Simulation summary

Ti2PtPd [Pm]
functional: MACE-MPA-0 (machine-learned potential)
remark: doubtful; without LO-TO splitting
highest zone-center phonon frequency: 217 cm-1